Q: What does LC-ωPBE-D3(BJ)/SMD//B3LYP-D4 give for Si–Br bond scission by OH⁻(aq) in the Si(SiH₃)₃–Br cluster representing a halogen-etched Si surface (no further explicit waters, etchant at 1 mol/L, direct path with no adduct) (remark: this method missed its lab check; no saddle was found, so a constrained structure stands in for it; with so few waters the separated reactants lie too high, so the etchant seems too reactive)?
A: The G(TS) − G(separated reactants) at 25 °C for forming Si-O and breaking Si-Br is 23.1 kJ/mol.